Computed values

When the aqueous cleavage of the Si-Si bond of Si(OH)F-Si on an edge of a ten-atom cage cut from silicon and capped with H, as on a (100) face (a cluster model of silicon) by acid hydrolysis with H3O⁺ (3 further explicit waters, etchant at 1 mol/L, an alternative to the lowest path found, direct path with no adduct) is calculated with PBE0-D3(BJ)/SMD//B3LYP-D4 (remark: this method missed its lab check; probably too high, as the hydronium must stay beside the bond), the Gibbs free energy of activation ΔG‡ at 25 °C for the greatest climb from the reactants or any previously reached minimum is 126.9 kJ/mol. When zinc in an interstitial position (Znᵢ) in hexagonal TiB₂ (space group P6/mmm) is calculated with r²SCAN (remark: not checked against measurements; may not be converged with the cell's size; it pushes an atom of B off its site), the dissolution energy of Zn, referenced to bulk Zn is 8.92 eV. When the solution equilibrium [WO₂(C₃H₂O₄)(OH)₂]^2- + C₃H₄O₄ <=> [WO₂(C₃H₂O₄)₂]^2- + 2 H₂O with water as the solvent (ligand, in any protonation state: malonate) is calculated with PBE0-D3(BJ)/SMD//B3LYP-D4 with 12 explicit outer waters (remark: not checked against measurements, and ωB97M-V/SMD's mean absolute error on binding constants is 2.5 log units), the log10(K_eq) at T = 25 °C is 1.3. When the etch step *SnF2 + *O + HF(g) + HF(g) → *SnF2-F + *O-H + HF(g) (HF splitting its H-F bond over SnF2 and O, with a second HF as the proton's relay) on SnO₂(110) (rutile) with a fluorinated surface of 4.7 terminal and 4.7 bridging F per square nanometre (at a site with one Sn that starts bonded to O at 2.02, O at 2.02, O at 2.03, O at 2.03, F at 2.08 and F at 2.08 Å, 1.29 nm² cell) is calculated with HSE06-D3(BJ)//r2SCAN+rVV10 (remark: sensitive to the slab's thickness), the calculated E_g of the thin slab before reaction, surface states included is 3.25 eV, the highest occupied level of the slab relative to the vacuum level before reaction is -10.97 eV, the slab conduction band minimum (CBM) including surface states, relative to vacuum, before reaction is -7.72 eV, the calculated electronic gap of the thin slab model at the TS geometry, counting surface states is 3.28 eV, the calculated post-step slab gap (thin slab, incl. surface states, free of gaseous products) is 3.27 eV and the highest occupied eigenvalue of the reacted slab, referenced to the vacuum level, with no gas-phase products present is -11.11 eV. We ran r²SCAN on an O atom (bonded to 1 In and 2 Ga; 2.31 Å from the defect) at an O vacancy holding two H (charge 0; as two H on metals; the missing O was bonded to 1 In and 2 Ga; nearest metals Ga at 2.0 Å, In at 2.0 Å, Ga at 2.4 Å, Ga at 3.0 Å and Ga at 3.2 Å) in amorphous In-Ga-O with In:Ga = 1:5 (remark: such values missed their lab check; a learned potential made the glass) and found that its electric quadrupole coupling constant C_Q of the O-17 nucleus is 5.17 MHz and its electric-field-gradient (EFG) asymmetry η is 0.20. We ran r2SCAN+rVV10//rev-vdW-DF2 on the reaction RhCl(PF3)2* → RhCl(PF3)* + PF3* on Rh(100) (remark: the same calculation in rev-vdW-DF2 missed its lab check; a bond is so stretched that an adsorbate may be little more than its pieces; it probably has a faster way to split) and found that its activation energy (E_a) relative to the adsorbed reactant state is 0.07 eV. We ran ωB97M-V//ωB97X-D3(BJ) on the reactant complex of the gas-phase abstraction Ni(dmap)2 + OH → Ni(CH3N(CH2)CH2CH(CH3)O)(dmap) + H2O (doublet; dmap: 1-dimethylamino-2-propoxide) (remark: not checked against measurements) and found that its enthalpy change from the free reactants at 298 K is -136.7 kJ/mol. When TiBr₄* dissociation into TiBr₃* and Br* on the Si-terminated C49-TiSi₂(021) surface (a < c < b) is calculated with harmonic transition-state theory on optB88-vdW//rev-vdW-DF2 (remark: the same calculation in rev-vdW-DF2 missed its lab check on barriers; an adsorbed state has a lower form, perhaps behind a barrier; DFT didn't follow the whole path), the base-10 logarithm of the forward reaction rate constant in s⁻¹ at 200 °C is 11.6, the base-10 logarithm of the forward reaction rate constant in s⁻¹ at 300 °C is 11.8 and the base-10 logarithm of the forward reaction rate constant in s⁻¹ at 400 °C is 11.8. When a Ga atom (bonded to 4 O at 1.81 to 1.85 Å) in amorphous multicomponent oxide with In, Ga and Zn cations in a mole ratio of 1:4:1 (defect-free, quenched sample 8) is calculated with HSE06 on r2SCAN geometries (remark: such values missed their lab check; a learned potential made the glass), the gallium-71 quadrupolar coupling C_Q is 14.4 MHz. When Ge on Ga's site with added H near the interface of Al2O3 on cation-terminated In0.5Ga0.5As(001) (3.6 Å into the In0.5Ga0.5As from interface 1, the upper cation-terminated (001) face of In0.5Ga0.5As against Al2O3) is calculated with HISS (remark: one site in one model; not checked against measurements), the binding energy with respect to atomic H (positive = exothermic binding), q = +1 → +1 is 0.87 eV, the binding energy with respect to atomic H (positive = exothermic binding), q = 0 → 0 is 1.92 eV and the hydrogen binding energy referenced to the isolated atom in the n-type limit (Fermi energy at the CBM of In₀.₅Ga₀.₅As, positive if favorable) is 1.36 eV. We ran PBEsol (partly with r2SCAN force constants) + T-matrix and Boltzmann transport on a barium atom occupying a zinc lattice site (Ba_{Zn}) in ZnO (neutral, 1e20 defects/cm³) (remark: the same calculation in r2SCAN missed its lab check; the longest shear waves are probably too slow) and found that its ⟨τ_ph-def⁻¹⟩ at 0.5 THz (IFC perturbation only) is 0.11 ns⁻¹ and its ⟨τ_ph-def⁻¹⟩ at 1 THz (IFC perturbation only) is 2.2 ns⁻¹. We ran PBEsol on r2SCAN+rVV10 geometries on a short-circuited Mo(110)/wurtzite Al₀.₆₇Sc₀.₃₃N(0001)/Mo(110) capacitor (8 cation planes thick, ordered alloy with zigzag chains of the rarer cation, bcc Mo strained to fit the film, abrupt single-domain model, with 1/3 H added for each outermost cation at its top interface) (remark: not checked against measurements; such voltages were far off in lab checks, mostly with the wrong sign) and found that its built-in voltage V_bi (top minus bottom electron barrier, D = 0) is 0.00 V. When the reaction O-H* + O-B(OH)2* → (O)2B(OH)* + H2O (condensation; following O-H* + BCl3 → O-BCl2* + HCl and then O-BCl2* + H2O → O-BCl(OH)* + HCl and then O-BCl(OH)* + H2O → O-B(OH)2* + HCl; the grafted B is bonded to one O of the surface) on hydroxylated α-Al2O3(0001), with 15.3 bridging OH per nm² (1.37 nm² cell) is calculated with rev-vdW-DF2//r2SCAN+rVV10 (remark: not checked against measurements), the reaction energy to the separated products is 1.10 eV, the reaction energy to the separated products, at the best site found is 1.01 eV and the energy change to the adsorbed products, before desorption is 1.28 eV. When the removal of one surface atom as Ag(g) on initially bare Ag(111), after adsorbing 20.8 H per nm² (0.86 nm² cell) is calculated with rev-vdW-DF2//r2SCAN+rVV10 (remark: not checked against measurements; a rebuilt layer, which a real surface needn't reach; an upper bound), the removal energy of the most easily removed site found, with surface species providing any ligands is 3.15 eV. When a hydrogen–vacancy defect pair (Hᵢ–V_{P}) in InP (charge +1, spin 1/2, about Cs symmetry, nucleus: In with 4 P at 2.55 to 2.56 Å, 4.23 Å from the atom with the most spin, mean of 2 alike) is calculated with HSE (remark: this charge is never the stable one; the isotropic part lacks core polarization), the indium-115 isotropic HFC constant is 136 MHz and the axial hyperfine parameter b for indium-115 (with A∥ = a + 2b) is 7.84 MHz. When the reaction Si3H8* → SiH3SiH2* + SiH3* on Si-terminated PtSi(011) (axes b < a < c) precovered with 15.8 Si per nm² (1.58 nm² cell) is calculated with RPBE//rev-vdW-DF2 (remark: the search may have missed a lower arrangement of the layer; the reactant is unbound in this method, so this means little), the activation energy (E_a) relative to the adsorbed reactant state is 1.15 eV. We ran HSE on a hydrogen–lanthanum defect pair (Hᵢ–La_{Zr}) in tetragonal ZrSiO₄ (space group I4₁/amd) (charge -1, spin 1/2, about C1 symmetry, nucleus: O with 1 H at 0.99 Å, 1 Si at 1.68 Å, 1 Zr at 2.36 Å and 1 La at 2.57 Å, 2.36 Å from the atom with the most spin) (remark: this charge is never the stable one) and found that its isotropic ¹⁷O hyperfine constant A_iso is 5.83 MHz, its anisotropic ¹⁷O hyperfine coupling constant b (A∥ = a + 2b) is -0.72 MHz, its Voronoi atomic spin population ρ is 0.026 electrons, its net s-electron spin within the atom's projector augmented-wave sphere is -0.001 electrons and its integrated p spin density inside the atomic PAW sphere is -0.002 electrons. We ran DD-PBE0 on HSE06 geometries on a vacancy–fluorine defect pair (V_{O}–F_{O}) in cubic Y₂O₃ (charge 0, spin 1/2, about C1 symmetry, nucleus: F with 4 Y at 2.33 to 2.58 Å, part of the defect, 2.58 Å from the atom with the most spin) and found that its isotropic ¹⁹F hyperfine coupling constant is 74.3 MHz, its anisotropic ¹⁹F hyperfine constant b (A∥ = a + 2b) is 10.2 MHz and its Voronoi atomic spin population ρ is 0.048 electrons. When near-interfacial oxygen vacancy in the HfO₂/Si(001) system (1.1 Å into the amorphous HfO2 from interface 1, the upper (001) face of Si against HfO2, total charge 0, reaction: the O vacancy + H2 → 2 H on its cations) is calculated with HISS (remark: one path at one site in one model; the bonds that change differ from those named; an end point may not be fully relaxed; the path dips below its end; the reactants have a lower arrangement; not checked against measurements), the reaction energy, ΔE is -0.47 eV. When an O atom (bonded to 3 Al at 1.80 to 1.83 Å; 4.6 Å from the defect's centre; 0.2 Å into the amorphous Al2O3 from the interface) at an O vacancy (charge 0; 2.2 Å into the amorphous InGaZn4O7 from the interface) in a stack of a-Al₂O₃ on a-InGaZn₄O₇ is calculated with r2SCAN ΔSCF on HSE06 geometries (remark: atoms' shifts narrowly missed their lab check; one small model of the interface), the ΔBE (O 1s, same atom, with defect minus without) is -0.03 eV. When an O atom (bonded to 1 In and 3 Zn at 1.94 to 2.13 Å) in amorphous In-Zn oxide (In:Zn = 1:2) (defect-free, quenched sample 3) is calculated with HSE06 on r2SCAN geometries (remark: such values missed their lab check; a learned potential made the glass), the electric quadrupole coupling constant C_Q of the O-17 nucleus is -1.38 MHz. When the transition state of the gas-phase protolysis SiHCl2NH2 + NH3 → SiCl2(NH2)2 + H2 (singlet path) is calculated with ωB97X-D3(BJ), the imaginary-mode wavenumber (magnitude) is 1483 cm^-1, the internuclear distance R(Si–H) of the additional bond between the two reactant fragments is 1.86 Å, the Mayer bond order of the extra silicon–hydrogen bond connecting the two reactant fragments is 0.19 and the Hirshfeld charge of the first reactant fragment is -0.18 e. We ran DD-PBE0 on HSE06 geometries on a vacancy–titanium defect pair (V_{O}–Ti_{Hf}) in orthorhombic HfO₂ (space group Pca2₁) (charge -1, spin 1/2, on the O site with 4 Hf at a mean 2.18 Å, about C1 symmetry, nucleus: Hf with 6 O at 2.04 to 2.21 Å, 3.35 Å from the atom with the most spin) (remark: hardly checked against measurements for such a metal; the electron may be partly the host's own; the isotropic part lacks core polarization) and found that its Hf-177 isotropic HFCC is -3.52 MHz and its ¹⁷⁷Hf dipolar HFC A_dip (A∥ = A_iso + 2A_dip) is 0.83 MHz. We ran PBEsol on HSE06 geometries on a molybdenum atom occupying a gallium lattice site (Mo_{Ga}) in β-Ga₂O₃ (charge +1, spin 1, on the Ga site with 6 O at a mean 2.00 Å, about C1 symmetry, nucleus: Ga with 6 O at 1.92 to 2.08 Å, 3.09 Å from the atom with the most spin) (remark: the isotropic part lacks core polarization) and found that its A_iso(⁶⁹Ga) is 120 MHz and its b(⁶⁹Ga) (axial hf term, A∥ = a + 2b) is 1.81 MHz.